In2(CN2)3 in C2 | DFT (r2SCAN) | density: 3.76 g/cm³ | energy above competing phases: 41 meV/atom | cohesive energy: 5.13 eV/atom
Pt2Te3S in P-3m1 | r2SCAN+rVV10 | density: 9.57 g/cm³ | energy above competing phases: 75 meV/atom | cohesive energy: 4.16 eV/atom | states at Fermi level: 0.38 per eV per atom
CdScHf2N2 in P63/mmc | DFT-LDA | density: 10.52 g/cm³ | energy above competing phases: 45 meV/atom | states at Fermi level: 0.37 per eV per atom
Lu2Ti2O5Se2 in Cmmm | DFT (r2SCAN) | density: 6.02 g/cm³ | energy above competing phases: 23 meV/atom | cohesive energy: 6.43 eV/atom